Within RPBE ΔSCF on r2SCAN+rVV10 geometries, an N atom (bonded to 3 Mo of the surface) of adsorbed atomic N on uncovered (110) face of molybdenum (adsorbed at a surface density of 0.89 × 10¹⁴ per cm²) (remark: not checked against measurements) is found to have a core-level N 1s binding-energy shift (relative to N bonded to 3 H in gaseous NH3, after adding the adsorbate-free surface's work function) of -4.62 eV.

Within PBEsol ΔSCF on r2SCAN+rVV10 geometries, an N atom (bonded to 3 Si, and to Ti of the surface) of intact adsorbed trisilylamine on pristine TiN(100) (adsorbed at a surface density of 0.86 × 10¹⁴ per cm²) (remark: not checked against measurements; at best metastable, as a reacted form is lower) is found to have a core-level N 1s binding-energy shift (relative to N bonded to 3 Si in gaseous SiH3(NSi2H6), after adding the adsorbate-free surface's work function) of -2.02 eV.

An N atom (in C2H6N; bonded to 2 C, and to 2 Ru of the surface) of the adsorbed product of the step SiMe3* → SiMe2* + Me* (earlier: SiMe3(NMe2) dissociates at its bond to NMe2) on bare Ru(0001) (coverage 0.99 per nm²) was studied in RPBE ΔSCF on r2SCAN+rVV10 geometries (remark: not checked against measurements; the product may have lower forms), where its core-level N 1s binding-energy shift (relative to N bonded to 2 C and Si in gaseous SiMe3(NMe2), after adding the adsorbate-free surface's work function) equals -0.31 eV.

An N atom (bonded to 3 Si at 1.75 to 1.79 Å; 4.7 Å into the amorphous Si3N4 from the interface) in a stack of Si3N4 on (1-100) GaN was studied in r2SCAN ΔSCF on HSE06 geometries (remark: atoms' shifts narrowly missed their lab check; one small model of the interface; includes this model's interface dipole), where its core-level N 1s binding-energy shift (relative to the mean line inside the GaN) equals -0.11 eV.

Within r2SCAN ΔSCF on r2SCAN+rVV10 geometries, an N atom (in C2H6N; bonded to 2 C, and to Si of the surface) of the adsorbed product of the step HfCp(NMe2)3 → Hf(C5H5)(NMe2)2* + NMe2* on clean Si(100)-p(2×2) with buckled dimers (adsorbed at a surface density of 0.85 × 10¹⁴ per cm²) (remark: not checked against measurements; the product may have lower forms) is found to have a core-level N 1s binding-energy shift (relative to N bonded to 2 C and Hf in gaseous HfCp(NMe2)3) of 0.14 eV, an initial-state part of the N 1s shift (relative to N bonded to 2 C and Hf in gaseous HfCp(NMe2)3) of 1.54 eV and a final-state (screening) part of the N 1s shift (relative to N bonded to 2 C and Hf in gaseous HfCp(NMe2)3) of -1.40 eV.

Within PBEsol ΔSCF on r2SCAN geometries, a Sb(N) center in β-Si3N4 (charge +2, on the N site with 3 Si at 1.73 Å, atom: N with 3 Si at 1.86 Å and 1 Sb at 2.33 Å, 2.3 Å from the defect) (remark: such values missed their lab check) is found to have a core-level N 1s binding-energy shift (relative to the same site in the perfect crystal) of 2.19 eV and a core-level N 1s binding-energy shift (relative to the mean over N's sites in the perfect crystal) of 1.91 eV.

An N atom (bonded to 3 Si at 1.71 to 1.76 Å; 1.8 Å from the defect's centre; 2.2 Å into the amorphous Si3N4 from the interface) at a Si dangling bond (backed by two N and one O) (charge +1; 1.9 Å into the amorphous Si3N4 from the interface) in a stack of layer of SiO2 on top of Si3N4 was studied in r2SCAN ΔSCF on HSE06 geometries (remark: atoms' shifts narrowly missed their lab check; one small model of the interface), where its core-level N 1s binding-energy shift (relative to the mean line inside the amorphous Si3N4 without the defect) equals 1.36 eV.

Within HSE06 ΔSCF on r2SCAN+rVV10 geometries, an N atom (bonded to 2 H and C, and to Si of the surface) of intact adsorbed aniline on dried a-SiO2 slab with a free OH coverage of 1.4 nm⁻² and strained Si exposed at the surface (adsorbed at a surface density of 0.69 × 10¹⁴ per cm²) (remark: not checked against measurements; one small patch, and a learned potential made the glass; the surface is metastable, as it has a lower form) is found to have a core-level N 1s binding-energy shift (relative to N bonded to 2 H and C in gaseous aniline) of 2.42 eV.

B on Al's site next to interstitial H in wurtzite AlN (P63mc) (charge -1, atom: N with 1 B at 1.63 Å and 3 Al at 1.90 to 1.92 Å, 1.6 Å from the defect) was studied in HSE06 ΔSCF on r2SCAN geometries (remark: such values missed their lab check), where its core-level N 1s binding-energy shift (relative to the perfect crystal) equals -0.27 eV.

Within PBEsol ΔSCF on r2SCAN+rVV10 geometries, an N atom (bonded to 2 C and Zr; N-C 1.45 Å, N-Zr 2.12 Å) of intact adsorbed Zr(NMe2)4 on pristine RuAl(110) (adsorbed at a surface density of 1.00 × 10¹⁴ per cm²) (remark: not checked against measurements; the hole is probably overscreened in this small cell; a charge-transfer final state, so the main line may lie higher) is found to have a core-level N 1s binding-energy shift (relative to N bonded to 2 C and Zr in gaseous Zr(NMe2)4, after adding the adsorbate-free surface's work function) of -0.33 eV.

Within RPBE ΔSCF on r2SCAN+rVV10 geometries, an N atom (in C6H18N3Sn; bonded to 2 C and Sn, and to Rh of the surface; one of 2 alike) of reacted Sn(NMe2)4 (split into C6H18N3Sn (on Rh) and C2H6N (on Rh)) on bare Rh(111) (coverage 1.01 per nm²) (remark: not checked against measurements; other products may be lower) is found to have a core-level N 1s binding-energy shift (relative to N bonded to 2 C and Sn in gaseous Sn(NMe2)4, after adding the adsorbate-free surface's work function) of 0.01 eV.

Within PBEsol ΔSCF on r2SCAN+rVV10 geometries, an N atom (in C6H18HfN3; bonded to 2 C and Hf, and to Ge of the surface) of the adsorbed product of the step Hf(NMe2)4 → Hf(NMe2)3* + NMe2* on clean Ge(100)-p(2×2) with buckled dimers (adsorbed at a surface density of 0.78 × 10¹⁴ per cm²) (remark: not checked against measurements; the product may have lower forms) is found to have a core-level N 1s binding-energy shift (relative to N bonded to 2 C and Hf in gaseous Hf(NMe2)4) of 0.84 eV.

Within HSE06 ΔSCF on r2SCAN geometries, N on O's site next to interstitial H in monoclinic HfO2 (P21/c) (charge 0, on the O site with 3 Hf at 2.04 to 2.14 Å, atom: N with 1 H at 1.03 Å, 3 Hf at 2.11 to 2.19 Å and 2 O at 2.58 to 2.63 Å, part of the defect) (remark: such values missed their lab check) is found to have a core-level N 1s binding-energy shift (relative to N on O's site at charge -1) of 1.12 eV.

Within r2SCAN ΔSCF, Ge on Al's site next to N on O's site in α-Al2O3 (R-3c) (charge 0, atom: N with 1 Ge at 1.79 Å and 3 Al at 1.85 to 1.93 Å, part of the defect) (remark: such values missed their lab check) is found to have a core-level N 1s binding-energy shift (relative to N on O's site at charge -1) of 1.50 eV, an initial-state part of the N 1s shift (relative to N on O's site at charge -1) of 1.73 eV and a final-state (screening) part of the N 1s shift (relative to N on O's site at charge -1) of -0.23 eV.

An N atom (in C8H23HfN4; bonded to 2 C and Hf, and to W of the surface; one of 3 alike) of reacted Hf(NMe2)4 (split into C8H23HfN4 (on W) and H (on W)) on uncovered (110) face of tungsten (adsorbed at a surface density of 0.88 × 10¹⁴ per cm²) was studied in PBEsol ΔSCF on r2SCAN+rVV10 geometries (remark: not checked against measurements; other products may be lower), where its core-level N 1s binding-energy shift (relative to N bonded to 2 C and Hf in gaseous Hf(NMe2)4, after adding the adsorbate-free surface's work function) equals 0.78 eV.

The Sn(Zn)–N(O) pair in wurtzite ZnO (No. 186) (charge +1, atom: N with 3 Zn at 1.96 to 1.97 Å and 1 Sn at 1.97 Å, part of the defect) was studied in HSE06 ΔSCF on r2SCAN geometries (remark: such values missed their lab check), where its core-level N 1s binding-energy shift (relative to N on O's site at charge -1) equals 2.19 eV.